{"formula": "zinc-blende InP", "sg": "F-43m", "case": "Re on In's site, in its lowest form at each charge", "xc": "DD-r2SCAN", "one third of the trace of the isotropic elastic dipole tensor, Tr(P)/3, in the 0 charge state (positive if the defect expands the lattice) [eV]": -6.4}
{"formula": "amorphous In-Ga-Zn oxide (In:Ga:Zn = 3:1:1)", "case": "O atom (bonded to 3 In and 1 Zn; 3.71 Å from the defect) at an O vacancy holding two H (charge 0; as two H on metals; the missing O was bonded to 3 In and 1 Zn; nearest metals In at 2.1 Å, In at 2.1 Å, Zn at 2.3 Å, In at 2.5 Å and Zn at 2.9 Å)", "xc": "r²SCAN", "remark": "such values missed their lab check; a learned potential made the glass", "¹⁷O NMR quadrupolar coupling parameter C_Q [MHz]": -2.77, "asymmetry parameter of the nuclear quadrupole interaction": 0.34}
{"formula": "m-hafnium dioxide", "case": "Ba_Hf–V_O complex, charge -1, spin 1/2, on the O site with 3 Hf at a mean 2.08 Å, about C1 symmetry, nucleus: O with 3 Hf at 2.06 to 2.17 Å, 3.71 Å from the atom with the most spin", "xc": "PBEsol on HSE06 geometries", "¹⁷O Fermi contact term [MHz]": -6.77, "¹⁷O dipolar hyperfine coupling T (A∥ = a_iso + 2T) [MHz]": -1.01, "quadrupolar coupling constant χ of oxygen-17 [MHz]": 1.50, "integrated spin magnetization in the atom's Voronoi volume [electrons]": 0.033}
{"formula": "cubic trimolybdenum silicide (Mo3Si)", "sg": "Pm-3n", "case": "K_Mo center", "xc": "PBEsol on r2SCAN geometries", "remark": "not checked against measurements", "solution energy of K relative to bulk K and bulk Mo [eV]": 6.32}
{"formula": "monoclinic zirconium oxide", "sg": "P2_1/c", "case": "Al_Zr–N_O complex, charge -1, spin 1/2, on the O site with 3 Zr at a mean 2.09 Å, about C1 symmetry, nucleus: O with 3 Zr at 2.05 to 2.16 Å, 2.82 Å from the atom with the most spin", "xc": "HSE", "remark": "this charge is never the stable one", "net p-electron spin within the atom's projector augmented-wave sphere [electrons]": 0.024}
{"formula": "carbon interstitial (C_i) in the vicinity of the Al2O3–4H-SiC(0001) interface", "case": "3.6 Å into the 4H-SiC from interface 2, the C face, (000-1), of 4H-SiC against Al2O3, bonded to 1 C + 3 Si at charge +2, bonded to 1 C + 3 Si at charge -2", "xc": "HSE", "remark": "one site in one model", "net spin moment, q = -2 [Bohr magnetons]": 0.00, "shortest interatomic distance from the C atom to a bonded neighbor, C, charge state -2 [Å]": 1.511, "Q(C) from IAO analysis, charge state -2 [e]": -0.86}
{"formula": "alpha-quartz silicon(IV) oxide", "case": "Al_Si–Na_i complex, charge +1, spin 1/2, about C1 symmetry, nucleus: Si with 4 O at 1.60 to 1.62 Å, 3.57 Å from the atom with the most spin", "xc": "PBEsol on HSE06 geometries", "remark": "HSE06, which gave the structure, may spread the hole too far; the isotropic part lacks core polarization", "isotropic hyperfine constant a(²⁹Si) [MHz]": 10.2, "anisotropic HF interaction constant b for ²⁹Si (defined by A∥ = a + 2b) [MHz]": -0.46}
{"formula": "amorphous In-Ga-O with In:Ga = 3:1", "case": "In atom (bonded to 5 O and 1 H; to 6 O without the defect; 2.30 Å from the defect) at interstitial H (charge -1; as H on metal; nearest metals In at 1.8 Å, In at 2.1 Å, In at 2.3 Å, In at 2.8 Å and In at 3.5 Å)", "xc": "r²SCAN", "remark": "not checked against measurements; a learned potential made the glass; usually not the lowest form at this charge; without the cell's charged background, about 0.2 eV higher per unit of positive charge; with the core hole its sign may differ", "initial-state ΔBE(In 1s) vs. the In mean in the defect-free film [eV]": -0.19, "In 1s binding energy shift in the initial-state approximation, relative to the same atom without the defect [eV]": 0.01}
{"formula": "the gas-phase ligand exchange Ni(CH2CHCH2)Cp + SiCl4 → NiCpCl + SiCl3CH2CHCH2", "xc": "PBE0-D3(BJ)//ωB97X-D3(BJ)", "remark": "not checked against measurements", "enthalpy of activation at 298 K (triplet pathway, from separated reactants) [kJ/mol]": 101.8}
{"formula": "cubic nickel monoaluminide (NiAl)", "sg": "Pm-3m", "case": "solute Sb atoms, chemical-potential range limited by precipitation of the pure elements or by vacancies forming spontaneously, without other compounds as competing phases", "xc": "optB86b-vdW on r2SCAN geometries", "remark": "the same calculation in r2SCAN missed its lab check; this route is in doubt", "equilibrium activation energy Q for diffusion via Al vacancies in the Ni-rich limit, measured from its lowest-energy site [eV]": 2.24, "activation energy for Al-vacancy-mediated diffusion at equilibrium under Al-rich conditions, referenced to the most stable site [eV]": 3.31}
{"formula": "O_i point defect near the interface of a-HfO2 on a-Al2O3", "case": "on the a-Al2O3 side, 0.9 Å from interface 2, bonds: 2 O at charge +2, 2 Al and 2 Hf at charge -2", "xc": "HSE", "remark": "one site in one model; a metastable level; its depth differs with its charge; this method missed its lab check", "E(+2/+1) − EV, with EV of amorphous HfO2 [eV]": 1.15, "conduction band minimum of amorphous HfO2 minus the (+2/+1) charge transition level [eV]": 4.41, "E(+2/+1) − EV, with EV of amorphous Al2O3 [eV]": 0.94, "conduction band minimum of amorphous Al2O3 minus the (+2/+1) charge transition level [eV]": 4.50}
{"formula": "reaction TiCpCl3* → Ti(cyclo[CCHCHCHCH])Cl3* + H* on Si-terminated C49-TiSi2(021) (axes a < c < b)", "xc": "harmonic transition-state theory on r2SCAN+rVV10//rev-vdW-DF2", "remark": "the same calculation in rev-vdW-DF2 missed its lab check on barriers; an adsorbed state has a lower form, perhaps behind a barrier; further bonds break past the saddle", "log10 of the rate constant of the forward reaction in s⁻¹ at 200 °C": 2.1, "log10 of the rate constant of the forward reaction in s⁻¹ at 300 °C": 3.8, "log10 of the rate constant of the forward reaction in s⁻¹ at 400 °C": 5.0}
{"formula": "single Hf atom adsorbed on the pristine β-Si3N4(0001) surface", "xc": "r2SCAN+rVV10", "remark": "this method missed its lab check on metal adatoms; a lower site may have been missed; the adatom is metastable, as it's lower once it enters or rearranges the surface; the surface is metastable, as it has a lower form", "adsorption energy relative to the free atom (negative = bound) [eV]": -8.329}
{"formula": "Si diffusion along the coherent interface of Rh(111) with Ru(0001)", "case": "domain matching at 1:1 surface unit cells, 0° twist, Ru carrying strains of -0.6% and -0.6%", "xc": "RPBE", "remark": "the same calculation in r2SCAN missed its lab check; an idealized interface", "Arrhenius activation energy for diffusion along [-101], including any point-defect formation term [eV]": 2.42, "Arrhenius activation energy for diffusion along [1-21], including any point-defect formation term [eV]": 2.42, "activation energy in the easiest direction minus the bulk value [eV]": -0.20, "lowest grain-boundary diffusion activation energy relative to bulk, including the segregation energy [eV]": -0.16}
{"formula": "NiAl3", "sg": "Pnma", "case": "cementite-type structure, axes c < a < b, in shear on (110) along [001], other stresses relaxed", "xc": "r²SCAN", "change in volume when sheared to 1.4% strain [%]": 0.0, "change in volume when sheared to 3.5% strain [%]": 0.1, "change in volume when sheared to 7% strain [%]": 0.2, "change in volume when sheared to 8.8% strain [%]": 0.3, "change in volume when sheared to 10.5% strain [%]": 0.5, "change in volume when sheared to 12.2% strain [%]": 0.7}
{"formula": "wurtzite gallium mononitride", "sg": "P6_3mc", "case": "Cd_Ga–P_N complex, charge 0, spin 1/2, about Cs symmetry, nucleus: P with 3 Ga at 2.22 to 2.23 Å and 1 Cd at 2.42 Å, part of the defect and with the most spin", "xc": "r2SCAN on HSE06 geometries", "remark": "the isotropic part lacks core polarization", "³¹P Fermi contact hyperfine constant [MHz]": 165, "³¹P anisotropic hyperfine coupling constant b (A∥ = a + 2b) [MHz]": 179}
{"formula": "adsorbed CHCCCH on Al/Ru-terminated RuAl(110)", "xc": "RPBE//rev-vdW-DF2", "remark": "the same calculation in rev-vdW-DF2 missed its lab check on binding energies", "G_ads (harmonic), 10 Pa, 200 °C [eV]": -1.61, "G_ads (harmonic), 10 Pa, 300 °C [eV]": -1.32, "G_ads (harmonic), 10 Pa, 400 °C [eV]": -1.03}
{"formula": "orthorhombic dinickel silicide (Ni2Si)", "sg": "Pnma", "case": "Ir hopping between interstitial positions, cell setting with b < a < c", "xc": "r²SCAN", "remark": "not checked against measurements; the whole cell distorts, so it may depend on the cell's size", "activation energy for migration in the [010] direction [eV]": 1.88, "3D migration barrier [eV]": 2.02, "solution energy at the highest saddle point, relative to bulk Ir [eV]": 4.89}
{"formula": "gas-phase dissociation Mg(OH)(dmap) → Mg(dmap) + OH", "case": "dmap: 1-dimethylamino-2-propoxo", "xc": "ωB97M-V//ωB97X-D3(BJ)", "remark": "not checked against measurements", "BDE(0 K) [eV]": 4.99}
{"formula": "cubic metallic rhodium (Rh)", "sg": "Fm-3m", "case": "freestanding 3.08 nm thick membrane with (111) surface orientation, made, 14-atomic-layer slab, ordered H adsorption on the top side at 8 × 10¹⁴ atoms/cm², conduction along [10-1] at 300 K, site-projected within atomic spheres", "xc": "r²SCAN", "remark": "magnetic here, unlike the bulk, perhaps spuriously; functionals differ widely on its moments", "ballistic conductance fraction on the H adatoms [%]": 0.0, "fraction of the ballistic conductance carried by layer 1 from the top [%]": 7.6, "fraction of the ballistic conductance carried by layer 2 from the top [%]": 7.9, "fraction of the ballistic conductance carried by layer 3 from the top [%]": 6.6, "fraction of the ballistic conductance carried by layer 4 from the top [%]": 6.7, "fraction of the ballistic conductance carried by layer 5 from the top [%]": 7.1}
{"formula": "sublimation 1/2 Al2(C6H14NO)2(Me)4(s) → AlC8H20NO(g) (C6H14NO has SMILES CC(C)N([O-])C(C)C)", "case": "molecular crystal in the P-1 structure, primitive cell of 1 formula unit", "xc": "rev-vdW-DF2", "remark": "this method missed its lab check on differences between like compounds; this functional's sublimation energies depend on the pseudopotentials", "sublimation energy at 0 K without ZPE [kJ/mol]": 146.8, "sublimation enthalpy ΔH_sub at 298 K [kJ/mol]": 141.8}
{"formula": "interstitially incorporated Mg in H-containing amorphous SiOCN (11% H)", "case": "charge state q = 0, lowest-energy site per supercell, averaged over supercells", "xc": "r²SCAN", "remark": "this method missed its lab check; the glass is a bond-switching model", "distance from Mg to its nearest neighbor [Å]": 1.83}
{"formula": "amorphous Ga-Zn-O with Ga:Zn = 1:5", "case": "Zn atom (bonded to 4 O at 1.90 to 2.08 Å), no defects, quench #4", "xc": "LAK on r2SCAN geometries", "remark": "such values missed their lab check; a learned potential made the glass", "⁶⁷Zn quadrupole coupling constant (C_Q) [MHz]": 24.3}
{"formula": "cubic lithium aluminide (LiAl)", "sg": "Fd-3m", "case": "rearranged defect that replaces one Al with C", "xc": "r²SCAN", "remark": "may depend on the cell's size", "relaxation volume V_rel calculated with a supercell of 256 lattice sites [Å^3]": 5.9, "nearest defect atom–Al distance [Å]": 1.93}